DFT results

rutile (100) TiO2/GeO2 SL, 2/1 cation-layer stacking, stress-free by GGA-PBEsol (remark: not checked against measurements) => energy with respect to 0.667 rutile TiO2 + 0.333 rutile GeO2 -1.8 meV per formula unit